Simulation summary

Within rev-vdW-DF2, the reaction NiCp(NO)* → Ni(NO)* + (Cp)* on Ni-terminated δ-Ni2Si(100) (axes b < a < c) precovered with 4.8 I per nm² (1.05 nm² surface supercell) (remark: the saddle has no imaginary mode on a rigid slab) is found to have a Ni-C distance in the transition state (breaking bond) of 2.98 Å, a net Bader charge on the adsorbate in the transition state of -0.35 e and a zero-point correction to the forward barrier of 0.00 eV.